Relaxed structures from a DFT study of these cases:
- Pd in place of one Rh atom 0.2 Å below the Al/Rh-terminated RhAl(110) surface
- Pd in place of one Rh atom 2.3 Å below the Al/Rh-terminated RhAl(110) surface
- Pd in place of one Rh atom 4.3 Å below the Al/Rh-terminated RhAl(110) surface

They can include metastable forms, forms that only their symmetry keeps from distorting, and reference structures, such as a clean host or a free molecule. Many lattices were held, and may come from another functional. Learned potentials proposed many of the starting structures, and made any amorphous part.

A slab (36 Al, 1 Pd and 35 Rh atoms), relaxed in rev-vdW-DF2 with the first 24 atoms held:
72
Lattice="8.9631 0 0 -2.9877 8.4505 0 0 0 24.1" pbc="T T F"
Rh 4.482 0 5.5
Al 1.992 0.704 5.5
Rh -0.498 1.408 5.5
Al 5.975 2.113 5.5
Rh 3.486 2.817 5.5
Al 0.996 3.521 5.5
Rh -1.494 4.225 5.5
Al 4.979 4.929 5.5
Rh 2.49 5.634 5.5
Al 0 6.338 5.5
Rh -2.49 7.042 5.5
Al 3.984 7.746 5.5
Al 0 0 7.613
Rh 6.473 0.704 7.613
Al 3.984 1.408 7.613
Rh 1.494 2.113 7.613
Al -0.996 2.817 7.613
Rh 5.477 3.521 7.613
Al 2.988 4.225 7.613
Rh 0.498 4.929 7.613
Al -1.992 5.634 7.613
Rh 4.482 6.338 7.613
Al 1.992 7.042 7.613
Rh -0.498 7.746 7.613
Rh 4.482 0 9.719
Al 1.992 0.704 9.71
Rh -0.499 1.409 9.719
Al 5.975 2.113 9.712
Rh 3.484 2.817 9.718
Al 0.995 3.522 9.714
Rh -1.493 4.226 9.722
Al 4.98 4.929 9.712
Rh 2.489 5.633 9.722
Al 0 6.337 9.714
Rh -2.488 7.042 9.718
Al 3.984 7.746 9.712
Al 0 0 11.838
Rh 6.473 0.704 11.818
Al 3.984 1.409 11.838
Rh 1.494 2.111 11.814
Al -0.997 2.818 11.843
Rh 5.476 3.522 11.818
Al 2.988 4.227 11.843
Rh 0.498 4.93 11.826
Al -1.992 5.632 11.843
Rh 4.483 6.338 11.818
Al 1.993 7.041 11.843
Rh -0.498 7.748 11.814
Rh 4.48 0 13.898
Rh -0.496 1.409 13.898
Rh 3.485 2.817 13.899
Rh -1.478 4.231 13.912
Rh 2.475 5.629 13.912
Rh -2.489 7.042 13.899
Al 1.992 0.704 13.969
Al 5.976 2.114 13.966
Al 1.001 3.509 13.962
Al 4.98 4.929 13.971
Al -0.005 6.351 13.962
Al 3.983 7.745 13.966
Rh 6.474 0.704 15.96
Rh 1.492 2.123 15.965
Rh 5.496 3.522 15.96
Pd 0.498 4.93 16.022
Rh 4.463 6.338 15.96
Rh -0.496 7.736 15.965
Al 3.991 1.413 16.159
Al 7.956 2.781 16.17
Al 3.03 4.206 16.169
Al 6.929 5.654 16.169
Al 2.004 7.078 16.17
Al 5.969 8.446 16.159

A slab (36 Al, 1 Pd and 35 Rh atoms), relaxed in rev-vdW-DF2 with the first 24 atoms held:
72
Lattice="8.9631 0 0 -2.9877 8.4505 0 0 0 24.1" pbc="T T F"
Rh 4.482 0 5.5
Al 1.992 0.704 5.5
Rh -0.498 1.408 5.5
Al 5.975 2.113 5.5
Rh 3.486 2.817 5.5
Al 0.996 3.521 5.5
Rh -1.494 4.225 5.5
Al 4.979 4.929 5.5
Rh 2.49 5.634 5.5
Al 0 6.338 5.5
Rh -2.49 7.042 5.5
Al 3.984 7.746 5.5
Al 0 0 7.613
Rh 6.473 0.704 7.613
Al 3.984 1.408 7.613
Rh 1.494 2.113 7.613
Al -0.996 2.817 7.613
Rh 5.477 3.521 7.613
Al 2.988 4.225 7.613
Rh 0.498 4.929 7.613
Al -1.992 5.634 7.613
Rh 4.482 6.338 7.613
Al 1.992 7.042 7.613
Rh -0.498 7.746 7.613
Rh 4.48 0.004 9.716
Al 1.991 0.704 9.714
Rh -0.498 1.408 9.723
Al 5.976 2.113 9.714
Rh 3.487 2.813 9.717
Al 0.995 3.521 9.713
Rh 7.467 4.225 9.721
Al 4.98 4.93 9.713
Rh 2.49 5.634 9.723
Al -0.001 6.337 9.713
Rh -2.488 7.042 9.721
Al 3.985 7.746 9.713
Al -0.001 0 11.841
Rh 6.472 0.703 11.822
Al 3.984 1.408 11.85
Rh 1.495 2.113 11.822
Al -0.995 2.817 11.841
Rh 5.477 3.522 11.824
Al 2.994 4.208 11.818
Rh 0.508 4.933 11.83
Al -1.992 5.634 11.841
Rh 4.471 6.335 11.829
Al 1.985 7.059 11.818
Rh -0.497 7.746 11.824
Rh -0.498 1.408 13.901
Rh 3.479 2.829 13.901
Rh -1.486 4.223 13.899
Pd 2.489 5.634 13.911
Rh 6.465 7.044 13.899
Rh 1.5 8.438 13.901
Al 1.994 0.705 13.98
Al 5.973 2.112 13.98
Al 0.981 3.498 13.983
Al 5.009 4.922 13.982
Al -0.03 6.345 13.982
Al 3.998 7.769 13.982
Rh 6.471 0.703 15.973
Rh 1.496 2.113 15.973
Rh 5.476 3.523 15.969
Rh 0.511 4.935 15.963
Rh 4.468 6.332 15.963
Rh -0.497 7.744 15.97
Al 3.984 1.408 16.175
Al -0.995 2.824 16.167
Al 2.994 4.204 16.242
Al -1.992 5.634 16.169
Al 1.985 7.063 16.242
Al 5.974 8.444 16.167

A slab (36 Al, 1 Pd and 35 Rh atoms), relaxed in rev-vdW-DF2 with the first 24 atoms held:
72
Lattice="8.9631 0 0 -2.9877 8.4505 0 0 0 24.1" pbc="T T F"
Rh 4.482 0 5.5
Al 1.992 0.704 5.5
Rh -0.498 1.408 5.5
Al 5.975 2.113 5.5
Rh 3.486 2.817 5.5
Al 0.996 3.521 5.5
Rh -1.494 4.225 5.5
Al 4.979 4.929 5.5
Rh 2.49 5.634 5.5
Al 0 6.338 5.5
Rh -2.49 7.042 5.5
Al 3.984 7.746 5.5
Al 0 0 7.613
Rh 6.473 0.704 7.613
Al 3.984 1.408 7.613
Rh 1.494 2.113 7.613
Al -0.996 2.817 7.613
Rh 5.477 3.521 7.613
Al 2.988 4.225 7.613
Rh 0.498 4.929 7.613
Al -1.992 5.634 7.613
Rh 4.482 6.338 7.613
Al 1.992 7.042 7.613
Rh -0.498 7.746 7.613
Al 1.992 0.704 9.718
Rh -0.496 1.41 9.726
Al 5.976 2.113 9.713
Rh 3.486 2.817 9.727
Al 1.002 3.505 9.69
Rh -1.484 4.229 9.732
Al 4.98 4.929 9.713
Rh 2.48 5.63 9.732
Al -0.006 6.354 9.69
Rh -2.49 7.041 9.727
Al 3.983 7.746 9.713
Rh 1.492 8.449 9.726
Al 0.002 0.001 11.85
Rh 6.473 0.704 11.824
Al 3.982 1.408 11.85
Rh 1.491 2.125 11.824
Al 7.953 2.791 11.85
Rh 5.487 3.52 11.823
Al 3.019 4.216 11.849
Pd 0.498 4.93 11.83
Al 6.94 5.643 11.849
Rh 4.472 6.339 11.823
Al 2.006 7.068 11.85
Rh -0.495 7.734 11.824
Rh 4.479 0 13.906
Rh -0.495 1.409 13.906
Rh 3.484 2.816 13.905
Rh -1.484 4.229 13.895
Rh 2.48 5.63 13.895
Rh -2.488 7.043 13.905
Al 1.992 0.704 13.991
Al 5.976 2.114 13.985
Al 1.003 3.501 14.015
Al 4.98 4.929 13.985
Al -0.007 6.358 14.015
Al 3.983 7.745 13.985
Rh 6.473 0.704 15.972
Rh 1.497 2.105 15.991
Rh 5.477 3.522 15.973
Rh 0.498 4.93 15.976
Rh 4.482 6.337 15.973
Rh -0.501 7.754 15.991
Al 3.987 1.411 16.177
Al -0.996 2.815 16.174
Al 2.989 4.223 16.175
Al -1.993 5.636 16.175
Al 1.992 7.044 16.174
Al 5.972 8.448 16.177
